First-principles data

With LDA, we obtain for wurtzite-structure ZnO with 16.7% of its cation sites occupied by Mg ((0001) film at +3% biaxial strain, one quasi-random Zn40Mg8O48 cell) (remark: not checked against measurements) a longitudinal sound velocity v33^D of 6.05 km/s.